Calculated properties

r2SCAN+rVV10 gives SnCl$_2$ (space group P2$_1$/c) a crystal lattice energy of 142.5 kJ/mol and a lattice energy without the van der Waals correction of 87.7 kJ/mol.
PBE+D3 gives POF$_3$ (space group P$\bar{3}$m1) a crystal lattice energy of 38.9 kJ/mol.
r2SCAN+D4 predicts that PtCOCl$_2$ (space group P$\bar{1}$) has a crystal lattice energy of 105.9 kJ/mol.
r2SCAN+D4 predicts that Hg$_2$AlBr$_4$ (space group P$\bar{1}$) has a crystal lattice energy of 280.7 kJ/mol.